{"compound": "monoclinic Co2Pt6Ni4Al11Cd", "space_group": "Cm", "method": "TASK", "remark": "not the ground state", "near-Fermi-level density of states (DOS, window half-width ≈ 0.4 eV) [states/eV per atom]": 0.308, "spin polarisation near the Fermi level [%]": -9.77, "maximum local spin moment [Bohr magnetons]": 1.601}
{"compound": "ZrIrNiAl", "space_group": "F-43m", "method": "PBEsol+DMFT", "largest lasting magnetic moment of any d shell in the paramagnetic regime [Bohr magnetons]": 0.140, "maximum equal-time d-shell moment [Bohr magnetons]": 1.018}
{"compound": "MgScRhPd", "system": "(110) thin film, about 11 Å thick, with lithium in place of the outermost magnesium", "method": "HISS", "calculated E_gap [eV]": 0.00}
{"compound": "triclinic Na2Li2SnO4", "space_group": "P-1", "method": "GGA-PBEsol", "remark": "doubtful: it relaxed to a cell whose proportions differ from the given one's by over 8%", "photon energy at which the absorption coefficient reaches 10 μm⁻¹ [eV]": 3.790, "reflectivity at 589 nm [%]": 10.37, "refractive index n (λ = 589 nm)": 1.950, "extinction coefficient k at 589 nm": 0.002, "refractive index n (λ = 193 nm)": 1.946, "extinction coefficient k at 193 nm": 0.603}
{"compound": "HfZrPt2", "space_group": "P4mm", "method": "GGA-PBEsol", "bulk modulus [GPa]": 125}
{"compound": "trigonal ordered PtSe1.2Te0.8", "space_group": "P-3m1", "system": "Nb_Pt center (next to 3 Se and 3 Te), on 1 of 20 sublattice sites", "method": "r2SCAN+D3(BJ)", "lattice constant a [Å]": 3.861, "lattice constant c [Å]": 26.19, "avg. dopant–NN distance (6 neighbors) [Å]": 2.695, "per-atom volume change ΔV/V_0 [%]": 1.476}
{"compound": "Hf2Ni12P7", "space_group": "P-6", "system": "W substituting for Hf (18-fold site), 1 in 4", "method": "HSE", "near-Fermi-level density of states (DOS, window half-width ≈ 0.4 eV) [states/eV per atom]": 0.237}
{"compound": "CrPd6Zn", "space_group": "Pmmm", "system": "Au substituting for Zn, 1 in 4", "method": "HISS", "near-Fermi-level density of states (DOS, window half-width ≈ 0.4 eV) [states/eV per atom]": 0.399, "spin polarisation near the Fermi level [%]": -35.01, "net spin magnetic moment per cell [Bohr magnetons]": 3.655, "maximum local spin moment [Bohr magnetons]": 3.649}